DFT results

HSE03 run on Y3RuAl3Sn2 [P-62m], (10-10) surface plane, 12.4-Å-thick slab finished: vacuum work function = 3.25 eV
r2SCAN run on Zr4Ru [I4/m], (110) surface plane, 11.0-Å-thick slab finished: vacuum work function = 3.59 eV
rev-vdW-DF2 run on WRh [Pmma], (100) surface, 11.0 Å film finished: vacuum work function = 5.16 eV
PBEsol run on AuAg2SiSe4 [I-42m], (100) surface plane, 5.8-Å-thick slab finished: vacuum work function = 5.68 eV
HSE06 run on InVSe2 [P-6m2], (11-20) surface plane, 8.2-Å-thick slab finished: vacuum work function = 4.78 eV
optB86b-vdW run on RhAsP [P21/c], (001) surface plane, 5.5-Å-thick slab finished: vacuum work function = 5.03 eV
r2SCAN+D3(BJ)-ATM run on MgCu2Zn4 [R-3m], (0001) surface plane, 12.4-Å-thick slab finished: vacuum work function = 3.91 eV
PBEsol run on Zr4AlC2Sb [P-6m2], (11-20) surface plane, 6.7-Å-thick slab finished: vacuum work function = 3.40 eV
PBEsol run on SrPd2Al [Pmmn], (010) surface, 6.9 Å film finished: vacuum work function = 3.66 eV
HSE06 run on Nb2Rh [I4/mcm], (100) surface plane, 6.2-Å-thick slab finished: vacuum work function = 3.68 eV
r2SCAN run on Nb4ZnSi [P4/mcc], (101) surface plane, 5.9-Å-thick slab finished: vacuum work function = 4.01 eV
r2SCAN run on RhIn2 [Fm-3m], (111) surface, 7.2 Å film finished: vacuum work function = 4.23 eV